Crystal	Symmetry	System	Method	Result
LaYO2(O2)	P2_1/m	-	r²SCAN0	static k value 9
BaPdBi intermetallic	P-6m2	-	r²SCAN	shear modulus 17 GPa; E-modulus 45 GPa
chalcopyrite MgSiAs2	-	temperature: 300	HSE	BTE-calculated κ_latt in the direction of easiest heat flow at 300 K (DFT-HSE06) 19.99 W m⁻¹ K⁻¹; orientation-averaged phonon thermal conductivity at 300 K excluding phonon-isotope scattering (BTE with the HSE06 hybrid functional) 20.19 W m⁻¹ K⁻¹; relative contribution of four-phonon processes to the scattering of heat-carrying modes at 300 K, from the Boltzmann transport equation with HSE06 10.9 %; phonon MFP at 50% of cumulative κ_L at 300 K from the HSE06 Boltzmann transport equation 227.8 nm; lattice thermal conductivity along the a axis at 300 K from the Boltzmann transport equation with HSE06 19.99 W m⁻¹ K⁻¹; BTE-calculated LTC along the b axis at 300 K using HSE06 19.99 W m⁻¹ K⁻¹
LaMn2Ni3 intermetallic	P6/mmm	(21-30) surface	r²SCAN	surface energy per unit area 1.6 J m⁻²
vanadium selenide (VSe2)	P-6m2	gap: own, wavelength: 365, period: 100, width: 30, height: 150	Meep, on r²SCAN+rVV10	wire-grid polarisation extinction ratio for 365 nm light 41.3 dB; WGP transmittance at 365 nm 61 %
tetragonal Y2Ge2O7	-	-	r²SCAN, harmonic	r2SCAN wavenumber of the lowest Γ-point optical phonon (negative when imaginary) 65 cm-1; r2SCAN frequency of the highest-lying Γ phonon before the LO-TO correction 887 cm-1; minimum r2SCAN phonon frequency at cell-doubling zone-boundary points (negative if imaginary) 38 cm-1; max. imag. phonon freq. (r2SCAN, listed as negative, 0 if none) 0 cm-1; highest phonon frequency calculated with r2SCAN 896 cm-1; ⟨ω_ph⟩ (r2SCAN) 378 cm-1
Cd2TeSe	R3m	-	r²SCAN	r2SCAN Boltzmann-transport lattice thermal conductivity κ_l along the best-conducting direction at 300 K 4.34 W m⁻¹ K⁻¹
ScAgSn2 intermetallic	P4/mmm	-	r²SCAN	second-largest principal plasma energy ħω_p as a fraction of the largest 0.89; flat-surface absorptance averaged over the solar spectrum 33 %; T_vis (daylight, 10 nm thick film) 20 %; −ε′/ε″ (633 nm) 0.34; R at 633 nm 64 %; variation of reflectance R with polarisation at 633 nm 12 points